MS-PBEl predicts that Cd substituting for Cu (site 3 of 3) in Cu5Si2S7 (P1) (1 in 10) has a density of states within about 0.4 eV of the Fermi level of 0.374 states/eV per atom.
hybrid DFT (HSE06) gives a thin film exposing the (100) face of LaPtAuSi2 (around 11 Å in thickness, indices relative to the ordered structure's axes, outermost Au exchanged for Pd) a density of states within about 0.2 eV of the Fermi level of 0.341 states/eV per atom.
r²SCAN+rVV10 gives ordered CdS0.5Se0.5(001) (No. 59) (t_film = 7.8 Å) an ionization potential of 5.21 eV.
hybrid DFT (HSE06) predicts that RbLiRhF6(11-20) (No. 149) (t_film = 5.3 Å) has a largest spin moment on one atom of 0.557 μB.